crystal & system & functional & remark & highest occupied level of the slab's upper half (relative to vacuum) [eV] & lowest unoccupied level of the slab's upper half (relative to vacuum) [eV] \\
\hline
rearranged form of fluorinated rutile TiO2(110), with terminal F and bridging F & cell area 1.15 nm² & r2SCAN+rVV10 & sensitive to the slab's thickness & -9.17 & -6.19 \\
hydroxylated m-HfO$_{2}$ (001) surface, bridging OH density 7.6 nm⁻², following replacement of 0.9 OH nm⁻² by Cl & cell area 1.05 nm² & r2SCAN+rVV10 & - & -7.13 & -2.61 \\
(0001) surface of AlN, three quarters of its topmost aluminum atoms capped by NH$_{2}$ and the remainder by NH$_{3}$, after exchanging 1.0 NH$_{2}$ per square nanometer for fluorine & cell area 1.00 nm² & HSE06//r2SCAN+rVV10 & the polar slab has an unscreened field & -6.06 & -0.93 \\
initially clean MgO(100) with 5.7 adsorbed HCl molecules per nm² & cell area 1.41 nm² & r2SCAN+rVV10 & a rebuilt layer, which a real surface needn't reach & -7.62 & -2.67 \\
w-ZnO(10$\bar{1}$0) (wurtzite) following HBr adsorption on the clean surface to θ = 4.5 nm⁻² & cell area 1.34 nm² & HSE06//r2SCAN+rVV10 & - & -8.19 & -5.26 \\
reconstructed clean β-Si$_{3}$N$_{4}$(0001) surface after replacement of 2.7 N atoms per nm² with 3 F each & cell area 1.50 nm² & HSE06//r2SCAN+rVV10 & a rebuilt layer, which a real surface needn't reach; this coverage is unstable against its neighbours, or a lower structure was missed & -8.10 & -2.22 \\
Cl-terminated Si(111) (one Cl per top Si atom) with 0.9 Cl per nm² replaced by F & cell area 1.15 nm² & HSE06//r2SCAN+rVV10 & r2SCAN+rVV10 missed its lab check on level shifts & -6.33 & -4.70 \\
a rearranged form of amorphous InGaZnO4 with OH, after replacing 3.4 OH per nm² by F & 1.16 nm² cell & r2SCAN+rVV10 & one patch of a glass that a learned potential made & -7.45 & -5.16 \\
initially bare Si0.5Ge0.5(100), with buckled dimers (p(2×2)), after adsorbing 13.1 Br per nm² & cell area 1.23 nm² & r2SCAN+rVV10 & a rebuilt layer, which a real surface needn't reach; one random arrangement of the alloy; this method missed its lab check on level shifts & -5.99 & -4.62 \\
restructured a-Al$_{2}$O$_{3}$ with F after substituting 2 F for each of 2.7 O atoms per nm² & cell area 1.11 nm² & HSE06//r2SCAN+rVV10 & one patch of a glass that a learned potential made & -9.99 & -3.33 \\
hydroxylated bixbyite In$_{2}$O$_{3}$(111) surface bearing 3.4 bridging OH/nm², after 0.6 OH/nm² were substituted by Br & cell area 1.78 nm² & r2SCAN+rVV10 & - & -6.13 & -4.34 \\
initially clean GaN(10$\bar{1}$0) with 1.0 adsorbed HF molecules per nm² & cell area 0.99 nm² & HSE06//r2SCAN+rVV10 & - & -6.78 & -3.90 \\
initially pristine α-quartz SiO$_{2}$(0001) siloxane surface in which 0.7 oxygen atoms per nm² have each been exchanged for 2 F & cell area 1.44 nm² & r2SCAN+rVV10 & - & -9.00 & -1.62 \\
reconstructed hydroxylated hexagonal La$_{2}$O$_{3}$(0001) with OH groups after adsorption of 5.0 HCl/nm² & cell area 1.20 nm² & HSE06//r2SCAN+rVV10 & a rebuilt layer, which a real surface needn't reach & -8.48 & -2.99 \\
hydroxylated β-Ga2O3(010), with 5.8 terminal OH and 5.8 bridging OH per nm², after replacing 5.8 OH per nm² by F & 1.37 nm² cell & HSE06//r2SCAN+rVV10 & - & -9.23 & -4.54 \\